{"compound": "Zr3TiN", "space_group": "R-3m, #166", "system": "Se replacing N (Se_N), 1 out of 7", "method": "GAM", "substitution energy E_sub [eV]": 3.11}
{"compound": "(110) ScNbRuRh surface", "space_group": "F-43m, #216", "system": "slab thickness = 6.7 Å", "method": "r2SCAN+D3(BJ)-ATM", "calculated band gap [eV]": 0.00}